* single Mo adatom on the Cu(111) surface whose outermost layer is one-quarter In: RPBE (remark: not checked against measurements; functionals disagree on its spin; the added element's arrangement is assumed) adatom migration barrier for hopping in the most favorable direction 0.424 eV, Ea for exchange with a surface atom 0.721 eV